When an O atom (bonded to 1 In and 2 Ga; 2.40 Å from the defect) at an O vacancy with one H 4.3 Å away (charge +1; as H on metal; the missing O was bonded to 1 In and 2 Ga; the metals nearest to the vacant site are Ga at 1.9 Å, In at 2.0 Å, Ga at 2.3 Å, In at 2.9 Å and Ga at 3.5 Å) in a-InGaO (In:Ga = 1:2) is calculated with r2SCAN meta-GGA (remark: not checked against measurements; a learned potential made the glass; without the cell's charged background, about 0.2 eV higher per unit of positive charge; with the core hole its sign may differ), the initial-state contribution to the O 1s binding energy shift from the average over O atoms in the defect-free film is 0.52 eV and the ΔE<sub>B</sub>(O 1s, initial state) with respect to the same site in the defect-free cell is 0.87 eV. When an O atom (bonded to 2 Ga and 1 Zn; 3.67 Å from the defect) at an O vacancy (charge +2; the missing O was bonded to 2 Ga and 1 Zn; nearest metals Zn at 2.0 Å, Ga at 2.2 Å, Ga at 2.9 Å, Zn at 3.3 Å and Ga at 3.5 Å) in a-GaZnO (Ga:Zn = 1:1) is calculated with r2SCAN meta-GGA (remark: not checked against measurements; a learned potential made the glass; without the cell's charged background, about 0.2 eV higher per unit of positive charge; with the core hole its sign may differ), the initial-state contribution to the O 1s binding energy shift from the average over O atoms in the defect-free film is -0.62 eV and the ΔE<sub>B</sub>(O 1s, initial state) with respect to the same site in the defect-free cell is -0.15 eV. When an O atom (bonded to 3 In and 1 Zn; 3.30 Å from the defect) at interstitial H (charge -1; as a hydroxyl; nearest metals Zn at 2.4 Å, In at 2.7 Å, In at 3.1 Å, Ga at 3.1 Å and Ga at 3.2 Å) in amorphous In-Ga-Zn oxide (In:Ga:Zn = 4:1:1) is calculated with r2SCAN meta-GGA (remark: not checked against measurements; a learned potential made the glass; it may ionize in a larger cell; metals trap two of the electrons, and in HSE06 such forms are almost never as stable as charge +1; includes a lasting rearrangement of the glass; without the cell's charged background, about 0.2 eV higher per unit of positive charge; with the core hole its sign may differ), the initial-state contribution to the O 1s binding energy shift from the average over O atoms in the defect-free film is 0.50 eV and the ΔE<sub>B</sub>(O 1s, initial state) with respect to the same site in the defect-free cell is -0.03 eV. We ran r2SCAN meta-GGA on an O atom (bonded to 1 In and 2 Ga; to 2 In and 2 Ga without the defect; 3.19 Å from the defect) at an O vacancy (charge +2; the missing O was bonded to 3 In; nearest metals In at 2.2 Å, In at 2.4 Å, In at 2.7 Å, Ga at 2.8 Å and Zn at 3.3 Å) in amorphous oxide with a metal composition of In:Ga:Zn = 2:3:1 (remark: not checked against measurements; a learned potential made the glass; without the cell's charged background, about 0.2 eV higher per unit of positive charge; with the core hole its sign may differ) and found that its initial-state contribution to the O 1s binding energy shift from the average over O atoms in the defect-free film is 0.25 eV and its ΔE<sub>B</sub>(O 1s, initial state) with respect to the same site in the defect-free cell is -0.34 eV.